First-principles data

## Ge2Si (Pmn21)
GFN1-xTB (tight binding) results
Hill-averaged shear modulus G_H: 37.09 GPa
Hill Young's modulus E_H: 95.32 GPa
Poisson's ratio (Voigt–Reuss–Hill average): 0.285
empirically estimated Vickers hardness: 5.601 GPa
v_L (polycrystal): 5.499 km/s

## MnFe2Co3 (P4/mmm)
DFT (PBE) results
cell volume per atom: 10.9 A^3/atom